Calculated properties

Formula, System, Functional, Remark, Result
dissociation of adsorbed CH3N(CH2)CH2CN(CH3)CH3 into adsorbed CH3N(CH)CH2CN(CH3)CH3 and H on Co(0001), -, rev-vdW-DF2, not checked against measurements, reaction energy for separately adsorbed reactants and products -0.18 eV
the reaction Rh(MeCp)* + H* → Rh* + MeCpH* on Rh(211), MeCpH: 1-methylcyclopentadiene, rev-vdW-DF2, this method puts whole depositions too far uphill, reaction energy for separately adsorbed reactants and products 0.38 eV
the reaction TaBr5* + AlI2* → TaBr4* + AlBrI2* on Al-terminated Al3Ta(110), -, RPBE//rev-vdW-DF2, this method puts whole depositions too far uphill, reaction energy for separately adsorbed reactants and products -1.39 eV
SiHCl(ads) → SiCl(ads) + H(ads) on Si-terminated NbSi2(10-12), -, rev-vdW-DF2, not checked against measurements, reaction energy for separately adsorbed reactants and products -0.41 eV
amorphous SiO2 with 4.1 OH/nm², "reaction [C7H17NO2Si]H* + Ru(EtCp)2 → [C7H17NO2Si]Ru(EtCp)* + EtCpH (Ru(EtCp)2 = bis(ethylcyclopentadienyl)ruthenium) at a full inhibitor layer of (3-aminopropyl)triethoxysilane (bound by APTES + H* → SiC7H18NO2* + C2H6O; 1.4 per nm²), simulation cell cross-section 1.45 nm²", optB88-vdW//r2SCAN+rVV10, not checked against measurements; one patch of a glass that a learned potential made; the separated products may be too high; the slab has a lower form, net reaction energy with reactants and products at infinite separation 2.17 eV
amorphous Al2SiO5 network, "reaction Si-O + NH3 → Si-NH2 + H-O of one molecule with one Si-O bond, attack on Si with 4 O ligands, at one bond of length 1.61 Å selected for a low TS, leaving O attached to 1 Si and 1 Al at 122° relative to the bond", r2SCAN+rVV10, this method missed its lab check on reaction energies; a learned potential made the glass; other bonds change too; the search is unsure in glasses with a metal; the attacked bond doesn't fully break, "ΔE_rxn (vs. free molecule + empty glass, negative = favourable) 0.31 eV"
surface reaction CHCC_ads → CH_ads + C2_ads at the Al/Co-terminated (110) surface of CoAl, -, RPBE//rev-vdW-DF2, not checked against measurements; the program warned about an electronic state, reaction energy for separately adsorbed reactants and products -0.08 eV
SiBrCl2* → SiCl2* + Br* on the Si/Ti-terminated C54-TiSi2(131) surface (lattice parameters a < b < c), -, RPBE//rev-vdW-DF2, not checked against measurements, reaction energy for separately adsorbed reactants and products -1.09 eV
reaction Zn(C2H5)* + H* → Zn* + C2H6* on Ru(0001) precovered with 11.8 O per nm², cell cross-section 1.02 nm^2, optB88-vdW//rev-vdW-DF2, this method puts whole depositions too far uphill, reaction energy for separately adsorbed reactants and products 0.07 eV
dissociation of adsorbed MoO2F into adsorbed MoO2 and F on Mo(321), -, rev-vdW-DF2, this method puts whole depositions too far uphill, reaction energy for separately adsorbed reactants and products -0.98 eV
"amorphous silicon nitride with excess silicon and 13 at.% incorporated H (SiN:H, simulated as Si52N56H16)", "reaction Si-N + NH3 → Si-NH2 + H-N of one molecule with one Si-N bond, at one 1.83 Å bond picked for a low product, with the attacked Si bonded to 3 N and 1 Si, and the leaving N to 3 Si at angles of 114° and 125° to the bond", rev-vdW-DF2 on r2SCAN+rVV10 geometries, the same calculation in r2SCAN+rVV10 missed its lab check on reaction energies; the glass is a bond-switching model, "ΔE_rxn (vs. free molecule + empty glass, negative = favourable) -0.61 eV"
amorphous TiO2 with 4.1 OH per nm², "reaction [C5H5N]H* + HfCl4 → [C5H5N]HfCl3* + HCl at a full inhibitor layer of pyridine (bound by pyridine + H* → C5H6N*; 1.4 per nm²), 1.46 nm² cell", ωB97M-V//r2SCAN+rVV10, not checked against measurements; one patch of a glass that a learned potential made; the reference layer relaxed to a lower form, net reaction energy with reactants and products at infinite separation -1.39 eV